Simulation summary

[r2SCAN+D3(BJ)] Ga4TeSe2S (space group No. 156): m_h* (harmonic average over directions) = 0.273 m_e
[rev-vdW-DF2] FeNbSe4 (space group No. 187), (0001) biaxial strain, ε = -2.4%: density of electronic states g(E) within roughly 0.2 eV on either side of the Fermi level = 0.725 states/eV per atom, spin polarization ratio near the Fermi energy = -8.39 %, maximum atom-resolved spin moment = 1.587 μ_B, strain energy = 13.38 meV/atom, mean in-plane normal stress in the tension-positive convention = -4.277 GPa
[PBE0] 3C-AlN: calculated band-gap energy = 5.3 eV; vs measured: band gap = 5.34 eV (zinc blende, indirect)
[GGA-PBE] Sr2CoMnO5 (space group P4/mmm), -1.2% uniaxial strain along [001]: density of electronic states g(E) within roughly 0.2 eV on either side of the Fermi level = 0.669 states/eV per atom, spin polarization ratio near the Fermi energy = -76.18 %, maximum atom-resolved spin moment = 2.938 μ_B, strain energy = 1.233 meV/atom, tension-positive uniaxial stress = -2.565 GPa